With DD-PBE0 on HSE06 geometries, we obtain for a nearest-neighbor N_O–F_O pair in theta-Al2O3 (charge +1, spin 1/2, on the O site with 3 Al at a mean 1.83 Å and the O site with 3 Al at a mean 1.79 Å, about C1 symmetry, nucleus: Al with 3 O at 1.75 to 1.79 Å and 1 N at 1.84 Å, 1.84 Å from the atom with the most spin) (remark: the isotropic part lacks core polarization) an isotropic ²⁷Al hyperfine coupling a of -33.9 MHz and an axial ²⁷Al hyperfine coupling b (A∥ = a + 2b) of 0.75 MHz.
With DD-PBE0 on HSE06 geometries, we obtain for a nearest-neighbor Hf_Al–B_Al pair in AlN (charge 0, spin 1/2, about C1 symmetry, nucleus: Al with 4 N at 1.87 to 1.89 Å, 3.06 Å from the atom with the most spin) (remark: the isotropic part lacks core polarization) an isotropic ²⁷Al hyperfine coupling a of 35.7 MHz and an axial ²⁷Al hyperfine coupling b (A∥ = a + 2b) of -0.33 MHz.